First-principles data

| Crystal | Space group | Theory | Onset of direct absorption at 1 per μm [eV] | Calculated onset above band gap [eV] | Onset of direct absorption at 10 per μm [eV] | Direct absorption at 589 nm [per μm] | Efficiency of an ideal solar cell 0.5 μm thick by direct absorption [%] |
|---|---|---|---|---|---|---|---|
| Ca₂LaBiO₆ | R-3 | r²SCAN shifted to the HSE06 gap | 4.16 | 0.25 | 4.22 | 0.00 | 0.0 |
| RbPTeO₅ | P-1 | r²SCAN shifted to the HSE06 gap | 5.41 | 0.10 | 5.60 | 0.00 | 0.0 |